DFT results

formula  case  method  calculated E_gap [eV]
GaCu2Ca2  thin (100)-oriented layer, thickness ≈ 8 Å, Mg substituted for the outermost Ca  r²SCAN  0.0